First-principles data

With r²SCAN+rVV10, we obtain for the TlBiO3(110) surface in Pna21 an ionisation energy I at the semilocal level of 5.69 eV and a semilocal EA of 4.02 eV.
With DFT (r2SCAN), we obtain for U3Ge in Pm-3m (remark: the magnetic order is undecided) a net spin moment of 0.48 μB per atom.